Simulation summary

Crystal; System; Method; Remark; Smallest-magnitude principal value of the ⁹¹Zr hyperfine tensor [MHz]; ⁹¹Zr hyperfine interaction tensor eigenvalue of second-largest magnitude [MHz]; ⁹¹Zr hyperfine interaction tensor eigenvalue of greatest magnitude [MHz]
monoclinic ZrO2; N_O-Al_Zr complex, charge +1, spin 1/2, on the O site with 3 Zr at a mean 2.09 Å, about C1 symmetry, nucleus: Zr with 7 O at 2.01 to 2.36 Å, 3.28 Å from the atom with the most spin; DFT-HSE06; "this charge is never the stable one; the isotropic part is numerically unsure by about 3 MHz; the isotropic part lacks core polarization"; -7.07; -7.51; -13.1